{"compound": "InTa4Se4S4 (001) surface", "space_group": "F-43m", "system": "thickness t = 10.4 Å", "method": "TM", "electron work function [eV]": 4.6}